DFT results

| Formula | System | Functional | Remark | C 1s binding energy (referenced to the vacuum level of the adsorbate-free surface, calibrated to one measured line) [eV] |
|---|---|---|---|---|
| silanol-terminated SiO2 (α-cristobalite, (101) face) with 4.9 single ≡Si–OH sites per nm² | C atom (in C4H12N, which has no bond to the surface; bonded to 2 H, N and C; one of 2 alike) of reacted HNEt2 (turned into C4H12N (with H from the slab, with no bond to the surface)), adsorption density 0.61 nm⁻² | HSE06 ΔSCF on r2SCAN+rVV10 geometries | its lab check passed, but had no case like this; other products may be lower | 292.08 |